First-principles data

| Compound | Space group | Functional | Interband ε2 (0.5 eV) | Interband ε2 (0.75 eV) | Interband ε2 (1 eV) | Interband ε2 (1.25 eV) | Interband ε2 (1.5 eV) | Interband ε2 (2 eV) |
|---|---|---|---|---|---|---|---|---|
| tetragonal Sc$_{2}$Ag | I4/mmm | r2SCAN | 44 | 27 | 19 | 18 | 17 | 16 |